DFT results

[ωB97M-V//r2SCAN+rVV10] amorphous HfO2 with 6.7 OH per nm², reaction C6H6N* + H2O → aniline + OH* at a full inhibitor layer of aniline (bound by aniline + OH* → C6H6N* + H2O; 4.2 per nm²), 1.19 nm² cell (remark: r2SCAN+rVV10 missed its lab check on layers' densities and losses; a higher saddle may lie on the way; one patch of a glass that a learned potential made): activation energy from the adsorbed state = 0.73 eV, transition-state energy referenced to the reactants at infinite separation = -0.27 eV
[optB88-vdW//r2SCAN+rVV10] bare cubic TaN(100), distorted, reaction Hf(NMe2)4 → Hf(NMe2)3* + NMe2* (Hf(NMe2)4 = tetrakis(dimethylamido)hafnium), 1.54 nm² cell (remark: r2SCAN+rVV10 missed its lab check on barriers; a structure isn't fully relaxed; includes a rearrangement of the surface; its electronic state is in doubt; the ideal slab's distortion is peculiar to this cell): activation energy from the adsorbed state = 0.90 eV
[rev-vdW-DF2//r2SCAN+rVV10] methylated amorphous SiO2 (a model of SiOCH), with 2.8 Si-CH3 and 1.4 OH per nm², carrying the product of O-H* + Mo(MeCp)(CO)2(NO) → O-Mo(CO)2(NO)* + MeCpH, reaction Mo(CO)2(NO)* + H2 → MoH(CO)2(NO)* + H* (with that H on an atom that held the fragment), 1.45 nm² periodic slab model (remark: not checked against measurements; one patch of a glass that a learned potential made; the slab may have a lower form): activation energy from the adsorbed state = 0.94 eV, transition-state energy referenced to the reactants at infinite separation = 0.93 eV, reaction energy with the products still adsorbed, referenced to the separated reactants = 0.79 eV
[r2SCAN+rVV10] TiN(100) (clean surface), reaction [C4H3S]* + Mo(CO)6 → [C4H3S]Mo(CO)5* + CO at a full inhibitor layer of thiophene (bound by thiophene → C4H3S* + ½ H2; 3.9 per nm²), 1.78 nm² periodic slab model (remark: not checked against measurements; its electronic state is in doubt): activation energy from the adsorbed state = 1.23 eV
[optB88-vdW//r2SCAN+rVV10] F/NH-terminated amorphous Si3N4 (4.3 F nm⁻², 4.3 NH nm⁻²), reaction N-H* + RuCp2 → N-Ru(C5H5)* + CpH (RuCp2 = bis(cyclopentadienyl)ruthenium), 1.16 nm² periodic slab model (remark: r2SCAN+rVV10 missed its lab check on barriers; a higher saddle may lie on the way; its edge-sharing tetrahedra may be unusually reactive; one patch of a glass that a learned potential made; the slab has a lower form): activation energy from the adsorbed state = 2.37 eV, transition-state energy referenced to the reactants at infinite separation = 1.59 eV
[HSE06-D3(BJ)//r2SCAN+rVV10] silicon (100) surface, 2×1 dimer reconstruction, with one chlorine atom on each dimer atom, reaction Cl* + HfCp(NMe2)3 → NMe2* + Hf(C5H5)Cl(NMe2)2 (HfCp(NMe2)3 = (cyclopentadienyl)tris(dimethylamido)hafnium), 1.18 nm² periodic slab model (remark: r2SCAN+rVV10 missed its lab check on barriers; a lower path may exist; an electron probably moves on adsorption): activation energy from the adsorbed state = 1.33 eV
[RPBE//r2SCAN+rVV10] Cu(100) bearing 0.5 ML of fourfold-hollow Cl in a centred (2×2) arrangement, reaction MoO2Cl2 → MoOCl2* + O*, 1.01 nm² periodic slab model (remark: r2SCAN+rVV10 missed its lab check on barriers): activation energy from the adsorbed state = 2.78 eV, transition-state energy referenced to the reactants at infinite separation = 3.08 eV
[r2SCAN+rVV10] bare W(110), reaction C5H14NSi* + H2 → SiMe3(NMe2) + H* at a full inhibitor layer of (dimethylamino)trimethylsilane (bound by SiMe3(NMe2) → SiC5H14N* + ½ H2; 2.0 per nm²), 1.48 nm² cell (remark: this method missed its lab check on layers' densities and losses; the saddle may be that of another motion): activation energy from the adsorbed state = 0.28 eV, transition-state energy referenced to the reactants at infinite separation = 0.24 eV, largest step barrier relative to a minimum on the path = 1.50 eV
[optB88-vdW//r2SCAN+rVV10] clean Co(0001), reaction Co(CO)3(NO) → Co(CO)2(NO)* + CO*, 0.84 nm² periodic slab model (remark: r2SCAN+rVV10 missed its lab check on barriers): activation energy from the adsorbed state = 0.07 eV, transition-state energy referenced to the reactants at infinite separation = -2.44 eV
[optB88-vdW//r2SCAN+rVV10] clean CoSi2(111) surface with Si-Co-Si trilayer termination, reaction C5H14NSi* → CH3* + C4H11NSi* at a full inhibitor layer of (dimethylamino)trimethylsilane (bound by SiMe3(NMe2) → SiC5H14N* + H*; 2.7 per nm²), 1.10 nm² periodic slab model (remark: r2SCAN+rVV10 missed its lab check on layers' densities and losses): kinetic barrier = 2.62 eV
[optB88-vdW//r2SCAN+rVV10] amorphous TiO2 with 4.1 OH per nm², carrying the product of O-H* + Ru(chd)(CO)3 → O-Ru(CO)3(chd·H)*, reaction Ru(CO)3(chd·H)* + H2 → Ru(CO)2(chd·H)(H2)* + CO, 1.46 nm² periodic slab model (remark: not checked against measurements; a lower path may exist; one patch of a glass that a learned potential made; the ligand could probably leave far faster unaided): activation energy from the adsorbed state = 1.34 eV, transition-state energy referenced to the reactants at infinite separation = 1.21 eV
[optB88-vdW//r2SCAN+rVV10] bare (001) face of TiSi2 in the C54 structure (Strukturbericht notation), reaction C2H5O* + H2 → EtOH + H* at a full inhibitor layer of ethanol (bound by EtOH → C2H5O* + H*; 5.1 per nm²), 1.57 nm² periodic slab model (remark: r2SCAN+rVV10 missed its lab check on layers' densities and losses; the reference surface relaxed to a lower form; the slab has a lower form; the surface rearranged as it relaxed): activation energy from the adsorbed state = 0.94 eV, transition-state energy referenced to the reactants at infinite separation = 0.87 eV